Computed values

According to HSE06, the Cu_Al defect in InAl3P4 (#215) (chemically ordered alloy) (remark: this method missed its lab check on levels) has a photoluminescence linewidth at 300 K for recombination of a conduction-band electron with the defect in charge state -1 of 0.25 eV.